orthorhombic Pd3Se (Cmcm), (112) face
functional: the study of adsorption in BEEF-vdW (on RPBE's structures)
standard deviation σ_BEEF of the binding energy of adsorbed CH3: 0.37 eV

orthorhombic SmPd2Pb (Pmma), (001) face
functional: the study of adsorption in BEEF-vdW (on RPBE's structures)
standard deviation σ_BEEF of the binding energy of adsorbed CH3: 0.30 eV